When AuNaNpTe$_{3}$ (Cmcm) is calculated with r²SCAN+rVV10, the heat of formation is -0.9 eV atom⁻¹. When CuIn$_{4}$Rh$_{5}$ (P4/mmm) is calculated with r2SCAN, the heat of formation is -0.4 eV atom⁻¹. We ran r2SCAN on Ni$_{3}$Se$_{4}$Sn (C2) and found that its heat of formation is -0.3 eV atom⁻¹. When Al$_{4}$Cu$_{2}$Zr$_{3}$ (C2/m) is calculated with r2SCAN, the heat of formation is -0.5 eV atom⁻¹. When S$_{6}$Sn$_{2}$SrU (R3) is calculated with r²SCAN+rVV10, the heat of formation is -1.2 eV atom⁻¹. We ran r²SCAN+rVV10 on CO$_{2}$ (R$\bar{3}$c) and found that its heat of formation is -1.4 eV atom⁻¹. When MgPd$_{12}$Pt$_{3}$ (P4/mmm) is calculated with r2SCAN, the heat of formation is -0.1 eV atom⁻¹. We ran r2SCAN on In$_{7}$Mg$_{5}$Sr (Imm2) and found that its heat of formation is -0.2 eV atom⁻¹.